{"formula": "Ta-Al-Sn compound Ta2AlSn3", "sg": "Fmm2, orthorhombic", "xc": "hybrid DFT (HSE06)", "remark": "doubtful: the cell and its end members may not have kept one structure", "energy of mixing from TaSn2 and TaAl2 in the I4/mcm structure [meV/atom]": 43.66}